DFT results

Calculations on TiAs2S6 (R3) (+0.75% biaxial strain in the (0001) plane) with rVV10 yield a lowest optical phonon at the zone centre (negative if imaginary) of 85.70 cm⁻¹.

With DFT-r2SCAN, we obtain for Cl2 Mg1 O2 Sn2 (C2/m) (remark: doubtful: it includes the strain energy of another functional's geometry) a formation energy of -1.75 eV/atom.

With WC, we obtain for moly disulfide (MoS2) (P42/mnm) a density of states within about 0.2 eV of the Fermi level of 0.577 states/eV per atom.

Calculations on Hf1 S8 Ti2 Zr1 (P3m1) (uniaxial strain ∥ [11-20]: -3%) with r²SCAN+D3(BJ) yield a volume of 20.4 Å³/atom.